Simulation summary

tetragonal SnAlAgS4 (space group No. 82)
functional: DFT-PBEsol
highest zone-centre vibration of the computed cell: 439.9 cm⁻¹

WAsO4 (space group Amm2)
functional: PET-OMAD-S (machine-learned potential)
highest zone-centre vibration of the computed cell: 970.1 cm⁻¹

orthorhombic GaIn4As4P (space group No. 44)
functional: DFT (r2SCAN)
highest zone-centre vibration of the computed cell: 315.9 cm⁻¹
energy of mixing from Ga5As4P and In5As4P in the Imm2 structure: 16.41 meV/atom

triclinic BiSnIn5Sb2Te (space group No. 1)
functional: DFT (r2SCAN)
highest zone-centre vibration of the computed cell: 185.8 cm⁻¹
energy of mixing from In5SnSb3Te and In5SnBi3Te in the P1 structure: 0.880 meV/atom

monoclinic Ga3AlP2Sb2 (space group No. 5)
functional: hybrid DFT (HSE06)
highest zone-centre vibration of the computed cell: 424.9 cm⁻¹
energy of mixing from Al2PSb and Ga2PSb in the I-42d structure: 2.073 meV/atom

tetragonal Ac2SeSBr2 (space group No. 115)
functional: DFT (r2SCAN)
highest zone-centre vibration of the computed cell: 233.2 cm⁻¹
energy of mixing from AcSBr and AcSeBr in the P4/nmm structure: 10.59 meV/atom

tetragonal CdSe (space group No. 136)
functional: DFT-PBEsol
highest zone-centre vibration of the computed cell: 195.5 cm⁻¹

orthorhombic Al3Ir3ZrHf2Mg3 (space group No. 44)
functional: hybrid DFT (HSE06)
highest zone-centre vibration of the computed cell: 373.1 cm⁻¹
energy of mixing from MgZrIrAl and MgHfIrAl in the F-43m structure: -0.158 meV/atom

Li2BaCaSb2 (space group P-3m1)
functional: MACE-MPA-0 (machine-learned potential)
highest zone-centre vibration of the computed cell: 352.1 cm⁻¹

orthorhombic TiLi2O3 (space group No. 65)
functional: DFT-PBEsol
highest zone-centre vibration of the computed cell: 692.5 cm⁻¹

monoclinic W3MoO12 (space group No. 8)
functional: DFT (r2SCAN)
highest zone-centre vibration of the computed cell: 1048 cm⁻¹

monoclinic In4Tl3RbSe4 (space group No. 8)
functional: DFT-PBEsol
highest zone-centre vibration of the computed cell: 176.2 cm⁻¹

cubic Mg4Te3S (space group No. 215)
functional: DFT (r2SCAN)
highest zone-centre vibration of the computed cell: 299.7 cm⁻¹
energy of mixing from MgTe and MgS in the F-43m structure: 35.17 meV/atom

cubic Sn2Ca6NF (space group No. 225)
functional: hybrid DFT (HSE06)
highest zone-centre vibration of the computed cell: 429.8 cm⁻¹

trigonal Na2RbCs3P2 (space group No. 156)
functional: hybrid DFT (HSE06)
remark: doubtful: it relaxed to a cell whose proportions differ from the given one's by over 8%
highest zone-centre vibration of the computed cell: 183.4 cm⁻¹

monoclinic PbSnMo2O8 (space group No. 4)
functional: hybrid DFT (HSE06)
highest zone-centre vibration of the computed cell: 972.1 cm⁻¹
energy of mixing from MoSnO4 and MoPbO4 in the P213 structure: -1.162 meV/atom

triclinic Bi3SbGe2O10 (space group No. 1)
functional: DFT (r2SCAN)
highest zone-centre vibration of the computed cell: 859.8 cm⁻¹
energy of mixing from Bi2GeO5 and Sb2GeO5 in the Cmc21 structure: 3.250 meV/atom

orthorhombic Au2Ru2MoTa (space group No. 38)
functional: MACE-MPA-0 (machine-learned potential)
highest zone-centre vibration of the computed cell: 170.2 cm⁻¹

TiSnTe2Se2 (space group C2)
functional: DFT-PBEsol
highest zone-centre vibration of the computed cell: 343.4 cm⁻¹

orthorhombic SnZnRbKTe4 (space group No. 23)
functional: DFT-PBEsol
highest zone-centre vibration of the computed cell: 196.3 cm⁻¹
energy of mixing from Rb2ZnSnTe4 and K2ZnSnTe4 in the I-42m structure: 2.104 meV/atom

monoclinic ZrSrAs2O8 (space group No. 12)
functional: DFT (r2SCAN)
highest zone-centre vibration of the computed cell: 947.6 cm⁻¹

SrCaPbSnO6 (space group Pc)
functional: DFT-PBEsol
highest zone-centre vibration of the computed cell: 636.2 cm⁻¹
energy of mixing from Sr2PbSnO6 and Ca2PbSnO6 in the P21/c structure: 5.795 meV/atom

K2ZrClI3Br2 (space group Cm)
functional: DFT-PBEsol
highest zone-centre vibration of the computed cell: 293.1 cm⁻¹

HgZn3SeTe2S (space group Pm)
functional: hybrid DFT (HSE06)
highest zone-centre vibration of the computed cell: 285.1 cm⁻¹
energy of mixing from HgZn3SeTe3 and HgZn3SeS3 in the Pmm2 structure: 17.39 meV/atom